First-principles data

Formula, System, Functional, Remark, Total electron-impact ionization cross section at 70 eV [Å²], Total electron-impact ionization cross section at 100 eV [Å²], Total electron-impact ionization cross section at 200 eV [Å²], Total electron-impact ionization cross section at 500 eV [Å²], Total electron-impact ionization cross section at 1000 eV [Å²]
gaseous Me2SO, name: dimethyl sulfoxide, binary-encounter-Bethe (BEB) theory on G0W0 levels//ωB97X-D3(BJ), not checked against measurements, 11.3, 11.1, 8.86, 5.23, 3.17
gaseous BH(iPr)2, name: diisopropylborane, binary-encounter-Bethe (BEB) theory on Hartree-Fock orbitals with an ωB97M-V threshold, not checked against measurements, 18.4, 17.9, 14.1, 8.21, 4.96